Compound & Space group & Case & Functional & Magnetic moment [μ_B/atom] \\
\hline
MnNiSn(110) surface & F$\bar{4}$3m & 4.1 Å thin film & LDA & 1.4 \\